## beta-silicon nitride, O_i–Mg_Si complex, charge -1, spin 1/2, about Cs symmetry, nucleus: O with 1 N at 1.34 Å and 1 Mg at 2.25 Å, part of the defect and with the most spin
hybrid DFT (HSE06) results
principal ¹⁷O hyperfine value (smallest in size): 61.3 MHz
principal ¹⁷O hyperfine value (middle in size): 62.9 MHz
principal ¹⁷O hyperfine value (largest in size): -245 MHz
core-polarization part of the isotropic ¹⁷O hyperfine coupling: 85.5 MHz

## F-terminated diamond(100)-(2×1), one F per dimer atom, etch step (*C)2(*CF)CF + HF(g) → (*C)2CF2 + *CHF (HF breaking the C-C dimer bond), 1.01 nm² cell
transition-state theory on HSE06-D3(BJ)//r2SCAN+rVV10 with a ωB97M-V cluster correction results
remark: r2SCAN+rVV10 missed its lab check on barriers
log10 of the rate of crossing the barrier in s⁻¹ (from the gas at 1 Torr, per free site, 25 °C): -110.9
log10 of the rate of crossing the barrier in s⁻¹ (from the gas at 1 Torr, per free site, 250 °C): -62.2
log10 of the rate of crossing the barrier in s⁻¹ (from the gas at 1 Torr, per free site, 600 °C): -36.3

## hexagonal lanthana (space group P-3m1), O_i–Zr_La complex, charge -1, atom: Zr with 5 O at 1.94 to 2.24 Å, part of the defect
HSE06 ΔSCF on r2SCAN geometries results
remark: such values missed their lab check, which had only other elements
core-level Zr 3d binding-energy shift (relative to Zr on La's site at charge +1): -0.87 eV

## amorphous In-Ga-Zn oxide (In:Ga:Zn = 2:3:1), O atom (neighbours Ga at 1.87 Å (which has 4 O), Zn at 2.03 Å (4 O), In at 2.19 Å (4 O); 2.61 Å from the defect) at interstitial H (charge -1; as H on metal; nearest metals Ga at 1.6 Å, In at 1.9 Å, Ga at 2.9 Å, In at 3.3 Å and Ga at 3.4 Å)
DFT (r2SCAN) results
remark: not checked against measurements; a learned potential made the glass; usually not the lowest form at this charge; includes a lasting rearrangement of the glass; without the cell's charged background, about 0.2 eV higher per unit of positive charge; with the core hole its sign may differ
initial-state O 1s binding-energy shift (relative to its element's mean in the defect-free film): -0.21 eV
initial-state O 1s binding-energy shift (relative to the same atom without the defect): 0.80 eV

## heavily S-doped ZnO (P6₃mc) at a doping level of 5.9×10²⁰ cm⁻³ (1.39% of O replaced), periodic array of neutral dopants, at the undoped r2SCAN lattice, site symmetry 3m
DFT (r2SCAN) results
remark: not checked against measurements
mean nearest-neighbor distance of S: 2.241 Å
shortest nearest-neighbor distance of S: 2.237 Å
longest nearest-neighbor distance of S: 2.253 Å
displacement of S from the lattice site: 0.02 Å
mean nearest-neighbor distance of the replaced atom in the undoped host: 1.973 Å

## the aqueous cleavage of the In-N bond of In(OH)F(H2O)-NHIn(OH)2(H2O) (a cluster model of InN) by H3PO4, 3 further explicit waters, etchant at 1 mol/L, a path on which the metal first binds the new group
ωB97M-V/SMD//B3LYP-D4 results
remark: this method missed its lab check; the change with temperature is unreliable; the metal has fewer neighbors than in many solids, so may react far more easily than its film; the metal may hold too few waters; ωB97M-V's barriers on metals are below measured ones; forms with a further bridge, which can be much lower, were left out
Gibbs energy barrier at 80 °C (largest rise from the reactants or any minimum reached first, even off the path): 78.3 kJ/mol
log10 of the Eyring rate per bond in s⁻¹ (80 °C, 1 mol/L of etchant): 1.3
Gibbs energy barrier at 160 °C (largest rise from the reactants or any minimum reached first, even off the path): 80.7 kJ/mol
log10 of the Eyring rate per bond in s⁻¹ (160 °C, 1 mol/L of etchant): 3.2

## Al(CH3)2Cl(ads) → Al(CH3)Cl(ads) + CH3(ads) on Al3Sc(111) (Al/Sc termination, Al precoverage 16.4 nm⁻²), 1.16 nm² cell
RPBE//rev-vdW-DF2 results
remark: the saddle has no imaginary mode on a rigid slab; the surface itself rearranges; it binds differently on the clean surface
energy of the transition state less that on the clean surface, both relative to the gas: -0.33 eV

## tantalum diboride (TaB2) (space group P6/mmm), diffusion of interstitial antimony
RPBE on r2SCAN geometries results
remark: not checked against measurements
migration barrier (within the (001) plane): 1.92 eV
upper bound on the migration barrier (in all three dimensions): 4.59 eV
solution energy at the highest saddle (against bulk Sb): 15.57 eV

## substitutionally Re-doped HfS2 (P-3m1, 4.17% of Hf sites, 6.2×10²⁰ cm⁻³), bulk layered crystal, periodic array of neutral dopants, at the undoped r2SCAN+rVV10 lattice, no spin-orbit coupling
TASK on r2SCAN+rVV10 geometries results
remark: not checked against measurements
shift on doping of the lowest level into which the valence band edge splits (majority spin): -0.042 eV
spectral weight of the lowest level into which the valence band edge splits (majority spin): 8 %
shift on doping of the second-lowest level into which the valence band edge splits (majority spin): 0.000 eV
spectral weight of the second-lowest level into which the valence band edge splits (majority spin): 92 %

## wurtzite aluminum nitride, N_i–S_N complex, in its lowest form at each charge
hybrid DFT (HSE06) results
remark: not checked against measurements
relaxation volume (charge 0): 18.7 Å³
slope of the formation energy with tensile biaxial strain in the (001) plane (charge 0): -413 meV/%
slope of the formation energy with tensile strain under uniaxial stress along [100] (charge 0, minimum over orientations): -180 meV/%
slope of the formation energy with tensile strain under uniaxial stress along [100] (charge 0, maximum over orientations): -79 meV/%

## ZrC (space group Fm-3m), In migration by the interstitial mechanism
RPBE on r2SCAN geometries results
remark: not checked against measurements
migration barrier (in all three dimensions): 3.31 eV
solution energy at the highest saddle (against bulk In): 11.59 eV
energy of the true interstitial above the lowest form, where it takes a host atom's site: 1.96 eV
migration barrier as a true interstitial, never resting on a host atom's site: 1.35 eV

## amorphous GaZnO_x (Ga/Zn = 1/1), Ga atom (bonded to 5 O; to 4 O without the defect; 3.82 Å from the defect) at interstitial H (charge -1; as H on metal; nearest metals Zn at 1.6 Å, Zn at 2.2 Å, Zn at 2.4 Å, Zn at 2.8 Å and Ga at 2.8 Å)
HSE06 on r2SCAN geometries results
remark: such values missed their lab check; a learned potential made the glass; usually not the lowest form at this charge; includes a lasting rearrangement of the glass; the sign means little, as η is near 1
quadrupole coupling C_Q of ⁷¹Ga: -14.6 MHz